Computed values

crystal, symmetry, functional, shear modulus (Hill average) [GPa], Young's modulus (Hill average) [GPa], elastic constant C11 [GPa], elastic constant C12 [GPa], elastic constant C13 [GPa], elastic constant C33 [GPa]
C6Si3TaTi2, "P3m1, No. 156", PBEsol, 72.36, 193.4, 348.4, 123.8, 112.7, 374.9